formula	space group	method	result
CuIn2Se4	I-4	r2SCAN+rVV10	free-carrier plasma frequency 2.57 eV; square root of the mean-square Fermi velocity 3.15 ×10⁵ m/s; bulk resistivity × electron mean free path 24.6 ×10⁻¹⁶ Ω m²; ħω_p,min 2.54 eV; ħω_p (max) 2.58 eV; product of resistivity and electron mean free path along the most favourable axis 24.4 ×10⁻¹⁶ Ω m²
Mg15Zn	P-6m2	r2SCAN	free-carrier plasma frequency 6.20 eV; square root of the mean-square Fermi velocity 9.38 ×10⁵ m/s; bulk resistivity × electron mean free path 12.7 ×10⁻¹⁶ Ω m²; ħω_p,min 6.19 eV; ħω_p (max) 6.22 eV; product of resistivity and electron mean free path along the most favourable axis 12.5 ×10⁻¹⁶ Ω m²
Y3AuTe2	#70	r2SCAN+rVV10	free-carrier plasma frequency 1.60 eV; square root of the mean-square Fermi velocity 1.98 ×10⁵ m/s; bulk resistivity × electron mean free path 42.2 ×10⁻¹⁶ Ω m²; ħω_p,min 1.41 eV; ħω_p (max) 1.71 eV; product of resistivity and electron mean free path along the most favourable axis 38.0 ×10⁻¹⁶ Ω m²
Y2Pd4CuP3	#115	r2SCAN	free-carrier plasma frequency 3.80 eV; square root of the mean-square Fermi velocity 5.03 ×10⁵ m/s; bulk resistivity × electron mean free path 18.3 ×10⁻¹⁶ Ω m²; ħω_p,min 2.66 eV; ħω_p (max) 4.26 eV; product of resistivity and electron mean free path along the most favourable axis 14.4 ×10⁻¹⁶ Ω m²
Ba3Pb5	Cmcm	r2SCAN	free-carrier plasma frequency 2.18 eV; square root of the mean-square Fermi velocity 3.55 ×10⁵ m/s; bulk resistivity × electron mean free path 39.1 ×10⁻¹⁶ Ω m²; ħω_p,min 1.94 eV; ħω_p (max) 2.29 eV; product of resistivity and electron mean free path along the most favourable axis 35.0 ×10⁻¹⁶ Ω m²
Nb5Rh4Cu	#123	r2SCAN	free-carrier plasma frequency 5.94 eV; square root of the mean-square Fermi velocity 4.93 ×10⁵ m/s; bulk resistivity × electron mean free path 7.43 ×10⁻¹⁶ Ω m²; ħω_p,min 4.68 eV; ħω_p (max) 6.48 eV; product of resistivity and electron mean free path along the most favourable axis 6.25 ×10⁻¹⁶ Ω m²
Li2ScNpS4	P2/m	r2SCAN	free-carrier plasma frequency 0.30 eV; square root of the mean-square Fermi velocity 1.89 ×10⁵ m/s; ħω_p,min 0.16 eV; ħω_p (max) 0.44 eV; product of resistivity and electron mean free path along the most favourable axis 571 ×10⁻¹⁶ Ω m²; spin polarization P of the electric current 100 %
CrCoAs	#189	r2SCAN	free-carrier plasma frequency 2.47 eV; square root of the mean-square Fermi velocity 2.70 ×10⁵ m/s; bulk resistivity × electron mean free path 27.3 ×10⁻¹⁶ Ω m²; ħω_p,min 2.16 eV; ħω_p (max) 3.00 eV; product of resistivity and electron mean free path along the most favourable axis 14.7 ×10⁻¹⁶ Ω m²
Co4RhAl5	#123	r2SCAN	free-carrier plasma frequency 3.95 eV; square root of the mean-square Fermi velocity 5.42 ×10⁵ m/s; bulk resistivity × electron mean free path 17.9 ×10⁻¹⁶ Ω m²; ħω_p,min 2.68 eV; ħω_p (max) 4.46 eV; product of resistivity and electron mean free path along the most favourable axis 13.5 ×10⁻¹⁶ Ω m²
Sc2CuGa2	#127	r2SCAN	free-carrier plasma frequency 3.51 eV; square root of the mean-square Fermi velocity 3.85 ×10⁵ m/s; bulk resistivity × electron mean free path 16.3 ×10⁻¹⁶ Ω m²; ħω_p,min 3.37 eV; ħω_p (max) 3.79 eV; product of resistivity and electron mean free path along the most favourable axis 13.2 ×10⁻¹⁶ Ω m²
Mn5Ga2Al	#139	r2SCAN	free-carrier plasma frequency 2.66 eV; square root of the mean-square Fermi velocity 2.76 ×10⁵ m/s; bulk resistivity × electron mean free path 21.7 ×10⁻¹⁶ Ω m²; ħω_p,min 2.30 eV; ħω_p (max) 3.27 eV; product of resistivity and electron mean free path along the most favourable axis 17.6 ×10⁻¹⁶ Ω m²
Mg3Ni2IrIn3	#189	r2SCAN	free-carrier plasma frequency 4.41 eV; square root of the mean-square Fermi velocity 5.54 ×10⁵ m/s; bulk resistivity × electron mean free path 15.5 ×10⁻¹⁶ Ω m²; ħω_p,min 4.33 eV; ħω_p (max) 4.45 eV; product of resistivity and electron mean free path along the most favourable axis 12.9 ×10⁻¹⁶ Ω m²